Compound, Case, Theory, Remark, Potential energy with respect to the substrate at rest and the projectile at infinite separation [eV]
clean W(100), "one impact of a neutral 8 eV He atom, incident along the normal, on a line that passes 0.19 Å from W 1.5 Å below the top and 0.21 Å from W 4.7 Å below the top, slab at 0 K, at the moment of the greatest force on the projectile", RPBE on r2SCAN geometries, "not checked against measurements; one trajectory, not a mean", 7.71